First-principles data

formula & space group & functional & remark & effective mass of electrons [m0] \\
\hline
BaSrHfPtO₆ & Cm & WC & doubtful & 0.47 \\